Calculated properties

Within optB88-vdW, a (010) slab of Tl3Cs2Cl5 (C2/m) (d_slab = 9.1 Å) is found to have an ionisation energy of 5.2 eV. Within PBEsol, a (100) slab of Ga4InAsSb4 (Imm2) (d_slab = 8.7 Å) is found to have an ionisation energy of 4.7 eV. Within PBEsol+D3(BJ), the (100) surface of AgCl (P42/mnm) (7.1 Å film) is found to have an ionisation energy of 6.0 eV. Measurements on AgCl (Fm-3m) find an ionisation energy of 7.55 eV (UPS). Within r2SCAN, a (001) slab of TiLu2O5 (Cmcm) (d_slab = 10.3 Å) is found to have an ionisation energy of 4.6 eV. The (100) surface of CdZnS2 (P-4m2) (9.8 Å film) was studied in r2SCAN, where its ionisation energy equals 6.2 eV. Within rev-vdW-DF2, a 2D sheet of Ga2SeS (R3m) (3-layer-thick film) (remark: doubtful) is found to have an ionisation energy of 5.3 eV. The (100) surface of Sc3AuO6 (P-1) (12.7 Å film) was studied in PBEsol, where its ionisation energy equals 5.6 eV. A (100) slab of CdSeO4 (cadmium selenate) (Pmn2_1) (d_slab = 13.1 Å) was studied in r2SCAN, where its ionisation energy equals 8.2 eV. Within r2SCAN, a (101) slab of Zr2La2O5Te2 (I4/mmm) (d_slab = 8.1 Å) is found to have an ionisation energy of 3.5 eV. A (100) slab of Tl2CaI4 (C2/m) (d_slab = 19.6 Å) was studied in HSE06 (remark: doubtful: the cells may differ in a second way, such as a distortion that only some of them made, so their differences needn't come from the stated change), where its ionisation energy equals 6.3 eV. Within LDA, a (010) slab of HgAgSI (P2_12_12_1) (d_slab = 11.3 Å) is found to have an ionisation energy of 6.0 eV. A 2D sheet of Sn2GeS3 was studied in PBEsol, where its ionisation energy equals 4.6 eV. Within HSE06+D3(BJ), a sheet of Pt3Se4Te2 (Cm) (1 layer) (remark: doubtful) is found to have an ionisation energy of 5.3 eV. Within HSE12, a neutral missing O atom in a sheet of ScOBr (scandium oxybromide) (cell size N_atoms = 24) is found to have an ionisation energy of 5.8 eV. A film with its surfaces parallel to the (110) planes of ScRbO2 (roughly 10 angstroms thick, using the ordered phase's crystallographic axes, outermost rubidium atoms replaced by potassium) was studied in r2SCAN, where its ionisation energy equals 4.7 eV. Within LDA, the (110) surface of CdSnSb2 (I-42d) (4.6 Å film) is found to have an ionisation energy of 5.0 eV. A (100) slab of Al3Ga2P5 (C2) (d_slab = 12.9 Å) was studied in PBEsol, where its ionisation energy equals 5.1 eV. A (001) slab of CdPbOCl2 (P2_1/c) (d_slab = 8.9 Å) was studied in HSE06, where its ionisation energy equals 7.4 eV. A (001) slab of MgB4 (magnesium tetraboride) (Pnma) (d_slab = 7.4 Å) was studied in LDA, where its ionisation energy equals 4.0 eV. A 2D sheet of Y2O2BrI (P4mm) (2-layer-thick film) was studied in r2SCAN+D3(BJ)-ATM, where its ionisation energy equals 6.5 eV. A (11-20) slab of Zn3Be2Se5 (R3m) (d_slab = 3.8 Å) was studied in PBEsol, where its ionisation energy equals 6.0 eV. Within r2SCAN, the (100) surface of K5AuCl4 (C2/m) (12.9 Å film) is found to have an ionisation energy of 3.8 eV. A (110) slab of Ga2GeSe (I-42d) (d_slab = 8.1 Å) was studied in HSE06, where its ionisation energy equals 5.2 eV. Within HISS+SOC, a neutral missing Sn atom (next to 6 S) in a sheet of Sn4TeS7 (cell size N_atoms = 36) (remark: doubtful) is found to have an ionisation energy of 6.9 eV.